DFT results

Task: estimate the the study of doping limits (r²SCAN, against HSE06's band edges) result for BaCaNdBiO₆ [P1̄, #2].
Answer: depth of the n-type pinning level below the bottom of the conduction band 1.55 eV

Task: estimate the r²SCAN result for benitoite-type BaSi₄O₉.
Answer: formation energy per atom -3.10 eV atom⁻¹

Q: What does GGA-PBEsol give for Cr₃Ni₁₂Zn [P4/mmm, #123]?
A: The volume is 10.7 A^3/atom.

Q: What does r²SCAN give for Ni₅Cu₇ [P3̄m1, #164]?
A: The B0 is 184 GPa.

Q: What does derived from r²SCAN, and from the RPA on the lowest face (on RPBE's orbitals, with r²SCAN's relaxation) give for Lu₂RhAl₄Si₂ [I4/mmm, #139]?
A: The product of shear modulus and interatomic spacing divided by the surface energy in the random phase approximation is 12.9.

Task: estimate the HSE result for CuRh(SO₄)₂ [C2/m, #12].
Answer: calculated band gap Eg 2.09 eV

Task: estimate the DFT-LDA result for a neutral Sr monovacancy (V(Sr)) in SrAu₂ [Imma, #74] (μ_Sr at the Sr-rich limit).
Answer: E_f 3.48 eV

Task: estimate the r²SCAN result for Zr₂B [I4/mcm, #140].
Answer: volumetric mass density 6.48 g/cm³, formation energy ΔEcp relative to the most competing phases 216 meV atom⁻¹, atomisation energy per atom 6.17 eV atom⁻¹ and density of states at the Fermi level 0.75 per eV per atom

Q: What does r²SCAN give for Hf₂Ti₃C₄ [C2/m, #12]?
A: The rigidity modulus is 156 GPa and the Young's modulus E is 373 GPa.

Q: What does RPBE give for the (011) surface plane of CaAg₁₀Al₂ [Fmmm, #69]?
A: The RPBE adsorption energy of O is -0.955 eV, the *OOH adsorption energy ΔE from RPBE is 2.57 eV and the relative adsorption energy Ead(O) − Ead(OOH) at the RPBE level is -3.53 eV.

Q: What does a calculation of effective masses (r²SCAN on HSE06's structure, without spin-orbit coupling) give for ordered ZnSe₀.₂S₀.₈ [I4̄m2, #119]?
A: The magnitude of the exchange splitting of the conduction band edge is 0.00 eV, the vertical energy gap from the conduction band edge to the next band up is 1.39 eV, the smallest energy separation to the next band among states near the valence band maximum is 0.00 eV, the mh* along the lightest direction is 0.68 m₀, the mh* along the heaviest direction is 1.24 m₀ and the absolute VBM offset between spin channels is 0.00 eV.

Task: estimate the RPBE result for the (111) surface of HfMoZn4 [F-43m].
Answer: RPBE adsorption energy of H -0.79 eV, RPBE adsorption energy of S -2.91 eV and DFT-RPBE ΔΔE_ads(H − S) 2.12 eV